DFT results

HSE06 on r2SCAN geometries run on C1 Si1 (F-43m, #216), Ga_Si at the perfect screw dislocation, Burgers vector 1/2⟨110⟩, line along ⟨110⟩, core structure: glide set, reconstructed with a double period, one defect per 12.3 Å of line (remark: not checked against measurements) finished: most stable charge state (at the core, Fermi level at mid-gap) = -1 e, most stable charge state (in the bulk, Fermi level at mid-gap) = -1 e, transition level above the bulk valence band (+1/-1, at the core) = 1.09 eV, transition level above the bulk valence band (0/-1, in the bulk) = 0.25 eV